First-principles data

Formula; Symmetry; Functional; Result
C20H12N4NiS8; P-1; r2SCAN+rVV10; "3d-projected electron count per Ni site in the occupied bands 8.6; band center ε_3d − EF of occupied Ni states -2.62 eV; 2p-projected electron count per C site in the occupied bands 2.6; band center ε_2p − EF of occupied C states -5.83 eV; 2p-projected electron count per N site in the occupied bands 3.4; band center ε_2p − EF of occupied N states -4.49 eV"
NiIrSe4; C2/m; r2SCAN+rVV10; "Drude plasma frequency 3.41 eV; Fermi velocity vF (rms) 5.30 ×10⁵ m/s; electrical resistivity times electron MFP 24.7 ×10⁻¹⁶ Ω m²; minimum plasma frequency 2.68 eV; largest intraband plasma frequency 3.79 eV; resistivity–mean free path product along the best axis 20.7 ×10⁻¹⁶ Ω m²"
Ta2MnFe3; R-3m; DFT-r2SCAN; "Drude plasma frequency 3.53 eV; Fermi velocity vF (rms) 2.97 ×10⁵ m/s; electrical resistivity times electron MFP 12.5 ×10⁻¹⁶ Ω m²; minimum plasma frequency 3.49 eV; largest intraband plasma frequency 3.55 eV; resistivity–mean free path product along the best axis 12.4 ×10⁻¹⁶ Ω m²"
NaCeSe4; P4/nbm; r2SCAN+rVV10 shifted to the HSE06 gap; "refractive index at 589 nm (E ⊥ c) 3.63; nc(589 nm) 2.54"